Simulation summary

Q: What does HISS give for the F-for-O substitution in amorphous In-Zn oxide with 2 In to every 1 Zn (In–O bond distances of 2.04, 2.05 and 2.11 Å at this oxygen site before the defect is introduced) (remark: a learned potential made the glass; not checked against measurements; one site in one model)?
A: The Fermi level, counted upwards from the conduction band minimum, at which the ion takes two electrons and parts into a neutral O vacancy and a distant ion (charge +1) is 0.24 eV.

Q: What does HSE06 give for a substitutional fluorine impurity (F_O) in amorphous InGaZnO4 (where the host O atom was bonded to Zn at 2.16 Å and to In at 2.06, 2.21 and 2.24 Å) (remark: a learned potential made the glass; not checked against measurements; one site in one model)?
A: The Fermi level, counted upwards from the conduction band minimum, at which the ion takes two electrons and parts into a neutral O vacancy and a distant ion (charge +1) is 0.26 eV.

Task: estimate the HISS result for the O-site F dopant in amorphous InGaZnO (In/Ga/Zn = 5/1/3) (threefold O site in the pristine host, with Zn at 1.99 Å and In at 2.05 and 2.09 Å) (remark: a learned potential made the glass; not checked against measurements; one site in one model).
Answer: Fermi level, counted upwards from the conduction band minimum, at which the ion takes two electrons and parts into a neutral O vacancy and a distant ion (charge +1) 0.21 eV

Task: estimate the r2SCAN result for F on O's site in amorphous In-Ga-Zn oxide (In:Ga:Zn = 2:1:2) (at an O site originally bonded to Zn at 1.97 Å, In at 2.04 Å, In at 2.09 Å) (remark: a learned potential made the glass; not checked against measurements; one site in one model).
Answer: Fermi level, counted upwards from the conduction band minimum, at which the ion takes two electrons and parts into a neutral O vacancy and a distant ion (charge +1) 1.04 eV

Task: estimate the DD-PBE0 result for the Cl-for-O substitution in amorphous In-Zn oxide with 1 In to every 2 Zn (in place of an O atom that was bonded to two Zn (1.95, 2.03 Å) and two In (2.12, 2.51 Å)) (remark: a learned potential made the glass; not checked against measurements; one site in one model).
Answer: Fermi level, counted upwards from the conduction band minimum, at which the ion takes two electrons and parts into a neutral O vacancy and a distant ion (charge +1) 0.53 eV

Q: What does HISS give for the O-site F dopant in amorphous InGaZnO (In/Ga/Zn = 1/3/6) (former O site (originally 2 × Zn at 1.92/1.97 Å, 1 × Ga at 2.03 Å, 1 × In at 2.23 Å)) (remark: a learned potential made the glass; not checked against measurements; one site in one model; a lower form of another sort isn't counted)?
A: The Fermi level, counted upwards from the conduction band minimum, at which the ion takes two electrons and parts into a neutral O vacancy and a distant ion (charge +1) is 0.14 eV.

Q: What does r2SCAN give for the O-site F dopant in amorphous InGaZnO (In/Ga/Zn = 3/1/1) (In–O bond distances of 2.06, 2.06 and 2.17 Å at this oxygen site before the defect is introduced) (remark: a learned potential made the glass; not checked against measurements; one site in one model; it settled at another place or with other bonds; includes a lasting rearrangement of the glass)?
A: The Fermi level, counted upwards from the conduction band minimum, at which the ion takes two electrons and parts into a neutral O vacancy and a distant ion (charge +1) is 0.75 eV.

Task: estimate the r2SCAN result for the F-for-O substitution in amorphous Ga-Zn oxide with 1 Ga to every 2 Zn (O site, originally CN = 3 with r(O–Ga) = 1.86, 1.87 Å and r(O–Zn) = 2.00 Å) (remark: a learned potential made the glass; not checked against measurements; one site in one model).
Answer: Fermi level, counted upwards from the conduction band minimum, at which the ion takes two electrons and parts into a neutral O vacancy and a distant ion (charge +1) 0.41 eV

Q: What does HSE06 (relaxed in HSE06) give for F on O's site in amorphous Ga-Zn oxide (Ga:Zn = 1:5) (at an O site originally bonded to Ga at 1.82 Å, Ga at 1.84 Å, Zn at 1.98 Å) (remark: a learned potential made the glass; not checked against measurements; one site in one model)?
A: The Fermi level, counted upwards from the conduction band minimum, at which the ion takes two electrons and parts into a neutral O vacancy and a distant ion (charge +1) is 0.32 eV.

Q: What does DD-PBE0 give for the O-site F dopant in amorphous InGaZnO (In/Ga/Zn = 1/1/2) (original O-site coordination: 1 Ga + 3 Zn at 1.83, 1.95, 1.97 and 2.05 Å, respectively) (remark: a learned potential made the glass; not checked against measurements; one site in one model)?
A: The Fermi level, counted upwards from the conduction band minimum, at which the ion takes two electrons and parts into a neutral O vacancy and a distant ion (charge +1) is -0.09 eV.

Q: What does r2SCAN give for the O-site F dopant in amorphous InGaZnO (In/Ga/Zn = 4/1/1) (original O-site coordination: 1 Zn + 3 In at 2.02, 2.16, 2.16 and 2.39 Å, respectively) (remark: a learned potential made the glass; not checked against measurements; one site in one model)?
A: The Fermi level, counted upwards from the conduction band minimum, at which the ion takes two electrons and parts into a neutral O vacancy and a distant ion (charge +1) is 0.98 eV.